Simulation summary

r²SCAN gives Al-terminated L12 Al3Zr(100) with a flat, clean surface (primitive 2D unit cell of the surface) (remark: not checked against measurements) a fraction of electrons reflected into another band of 0.10.
ωB97M-V//ωB97X-D3(BJ) gives the gas-phase dissociation RhBr(CO)⁻ → Rh(CO) + Br⁻ (remark: not checked against measurements) a dissociation energy at 0 K of 2.25 eV.
ωB97M-V//ωB97X-D3(BJ) gives gaseous GaMe(SH) (name: methyl(sulfanyl)gallium) a Ga 4s share of the extra electron's orbital in the relaxed anion of 34 %, a Ga 4p share of the extra electron's orbital in the relaxed anion of 28 %, a C 2p share of the extra electron's orbital in the relaxed anion of 14 %, a S 3p share of the extra electron's orbital in the relaxed anion of 12 %, a share of the extra electron's orbital in the relaxed anion that lies outside the free atoms' occupied shells of 7 % and a root-mean-square radius of the extra electron's orbital in the relaxed anion of 2.2 Å.
RPBE//rev-vdW-DF2 predicts that the reaction Ti(N(CH3)2)(NH3)* → Ti(HN(CH3)2)(NH2)* on N/Ti-terminated TiN(100) has an activation barrier from the adsorbed reactant of 0.88 eV.
r²SCAN+rVV10 gives the reaction O-H* + Ru(dmpd)2 → O-Ru(dmpd)* + Hdmpd (Ru(dmpd)2 = bis(2,4-dimethylpentadienyl)ruthenium) on amorphous SiO2 with 4.1 OH per nm² (1.45 nm² cell) (remark: one patch of a glass that a learned potential made; the slab has a lower form) a length of the new Ru-O bond in the product of 1.93 Å.
r²SCAN predicts that a Hf atom (bonded to 5 O at 2.02 to 2.40 Å; 2.6 Å into the monoclinic HfO2(001) from the electrode's outer plane) in a stack of metal-insulator-metal stack of monoclinic (001) HfO₂ with (111) TiN electrodes (remark: one small model of the interface) has a Bader charge of Hf (ground state) of 2.20 e and a gain of electrons on the atom with a core hole (in the bands within about 1 eV of the Fermi level) of 0.28.
HSE predicts that N on O's site with added F near the interface of amorphous SiO2 on amorphous InGaZnO4 (model 2) (1.5 Å into the amorphous InGaZnO4 from interface 1) (remark: one site in one model; includes a wider rearrangement of the stack; not checked against measurements) has a binding energy (positive if bound) relative to interstitial F 7.0 Å into the amorphous InGaZnO4 (Fermi level at mid-gap of amorphous InGaZnO4) of 1.39 eV and a binding energy (positive if bound) relative to interstitial F 7.0 Å into the amorphous InGaZnO4 (Fermi level at the CBM of amorphous InGaZnO4) of 0.41 eV.
RPBE//rev-vdW-DF2 predicts that COOH adsorbed on Si-terminated IrSi(011) (axes b < a < c) (remark: the same calculation in rev-vdW-DF2 missed its lab check) has a formation energy (against H2O(g), CH4(g) and H2(g)) of 1.59 eV.
LC-ωPBE-D3(BJ)/SMD//B3LYP-D4 with no outer waters predicts that the aqueous conversion of [Cu(C2H3N)(H2O)5]²⁺ (octahedral, doublet, ligand bound by 1 N) to [Cu(C2H3N)(H2O)4]²⁺ (square pyramidal, doublet, ligand bound by 1 N) (balanced by liquid water; ligand, in any protonation state: acetonitrile) (remark: not checked against measurements) has a standard Gibbs energy change at 25 °C of 0.1 kJ/mol.
HSE06 on r²SCAN geometries predicts that a Ga atom (bonded to 5 O at 1.91 to 1.93 Å) in Ga₂O₃ with an amorphous structure (quenched, defect-free, sample ID 2) (remark: such values missed their lab check; a learned potential made the glass) has a quadrupole coupling C_Q of ⁷¹Ga of 15.2 MHz.
r²SCAN gives O-deficient site (V_O) with added F close to the a-HfO₂/a-InGaZnO₄ interface (a-InGaZnO₄ side of interface 1, d = 1.0 Å) (remark: one site in one model; one charge is only metastable; includes a wider rearrangement of the stack; the same calculation in HSE06 missed its lab check) a transition level above valence band of amorphous InGaZnO4 (+1/0) of 3.66 eV and a transition level above valence band of amorphous InGaZnO4 (+1/-1) of 2.76 eV.
GGA-PBEsol gives RP-phase Sr₃Ti₂O₇ with 1 Ca_Sr per 2 f.u. (stress-free, space group P1, the ideal Ruddlesden-Popper cell's axes a ≤ b, single domain at 0 K and fixed strain) (remark: the same calculation in r2SCAN+rVV10 missed its lab check; the cell is polar, so this may be a frozen ferroelectric's response) a mean static permittivity of 106, a static permittivity along a of 175, a static permittivity along b of 113 and a static permittivity along c of 31.5.